{"compound": "wurtzite BP", "space_group": "P63mc", "system": "(10-10) surface plane, slab thickness = 8.3 Å", "method": "DFT-PBEsol", "CBM depth below vacuum [eV]": 4.51}
{"compound": "GaBSb2", "space_group": "R3m", "system": "(11-20) surface plane, slab thickness = 6.0 Å", "method": "PET-OMAD-S (machine-learned potential)", "surface energy [J/m2]": 0.47}
{"compound": "ordered LiTa0.5Nb0.5O3", "space_group": "R3", "system": "neutral Li-on-Ta antisite (Li_Ta), 40-atom supercell, elemental reference states", "method": "DFT-PBE", "remark": "doubtful: it includes the strain energy of another functional's geometry", "formation enthalpy [eV]": 12.61}
{"compound": "Fe3CoPdNi", "space_group": "Amm2", "method": "MACE-MPA-0 (machine-learned potential)", "average volume per atom [Å^3/atom]": 12.3}
{"compound": "Cd5HgSe5Te", "space_group": "P3m1", "system": "neutral Te-on-Se antisite (site 5 of 5), 36-atom cell, from the pure elements", "method": "DFT-PBE", "remark": "doubtful: it includes the strain energy of another functional's geometry", "formation enthalpy [eV]": 0.60}
{"compound": "H2FeO2", "system": "two-dimensional crystal", "method": "DFT-r2SCAN", "remark": "doubtful: the cells may differ in a second way, such as a distortion that only some of them made, so their differences needn't come from the stated change", "lattice parameter along the a axis [Å]": 3.228, "vertical height h between the lowest and highest atoms [Å]": 3.970}
{"compound": "NbTiB2", "space_group": "Amm2", "system": "Zr substituting for Nb (Zr_Nb), substituted fraction x = 1/7", "method": "DFT-r2SCAN", "lattice parameter along the a axis [Å]": 3.102, "unit cell dimension b [Å]": 3.309, "c [Å]": 8.688, "doped-site bond distance d_avg, averaged over the 7 nearest neighbours [Å]": 2.468, "relative change in volume per atom [%]": 1.379}
{"compound": "Ba3TiMoO8", "space_group": "R3m", "method": "DFT-PBE", "formation energy per atom [eV atom⁻¹]": -2.78}